Computed values

Q: What does DFT-HSE06 give for hexagonal WSi2 (space group P6222) (ε_[1-100] = -0.5%, uniaxial)?
A: The calculated VBM–CBM gap is 0.48 eV.
Experimentally, WSi2 (hexagonal, P6222) has a band gap of 0.4 eV (film, thermal gap from intrinsic region above 800 K, metastable phase, sheet resistivity vs temperature).

Q: What does DFT-PBEsol give for CoPtCu (space group Imm2)?
A: The DOS within ~0.2 eV of EF is 1.028 states/eV per atom, the mean carrier speed at the Fermi energy is 2.917 10⁵ m/s, the spin polarization around the Fermi energy is -68.00 % and the max. atomic spin moment ms is 1.824 μB.

Q: What does DFT (LDA) give for ScNi2Si2 (space group I4/mmm)?
A: The volume per atom is 13.2 Å^3/atom.

Task: estimate the AM05 result for BaSr2LaO4 (space group Cm).
Answer: DOS within ~0.4 eV of EF 0.223 states/eV per atom

Task: estimate the DFT-PBEsol result for AlVO4 (space group F-43m) (at a pressure of 1.5 GPa).
Answer: lowest q = 0 optical phonon frequency ν_opt (minus sign if imaginary) -68.80 cm⁻¹

Task: estimate the BLYP result for NiAg2Si (space group I4/mmm).
Answer: volume per atom 16.2 Å^3/atom

Q: What does DFT-r2SCAN give for Be2ZnCdTe4 (space group Pm) (remark: without LO-TO splitting)?
A: The ω_max(Γ) is 471 cm⁻¹.

Task: estimate the PET-OMat-S+D3(BJ) (machine-learned potential) result for CuZnScSe3 (space group Cm) (fixed CuZnGaSe3 cell) (remark: without LO-TO splitting).
Answer: ω_max(Γ) 318 cm⁻¹

Task: estimate the DFT-r2SCAN result for HfRhP (space group F-43m).
Answer: formation energy -1.11 eV atom⁻¹

Task: estimate the PET-MAD-S 1.6 (machine-learned potential) result for MgSnN2 (space group I-42d) (ε_[100] = +2%, uniaxial).
Answer: volume per atom 14.1 Å^3/atom

Task: estimate the DFT-HSE06 result for zinc-blende GaAs (ε_[111] = +1.2%, uniaxial).
Answer: calculated VBM–CBM gap 1.28 eV
In the lab, unstrained GaAs (zincblende, F-43m) shows a band gap of 1.4 eV.

Q: What does N12 give for double perovskite Ba2ScSbO6 ((001) in-plane biaxial strain of +2.25%)?
A: The volume per atom is 14.0 Å^3/atom.